N12 predicts that the (11-20) surface of Ti2Ru3Sb2 (R3m) (6.5 Å film) has a workfunction of 3.84 eV. HSE06 hybrid DFT gives the (100) surface of SrMg2PtSi (I4mm) (11.0 Å film) a workfunction of 3.65 eV.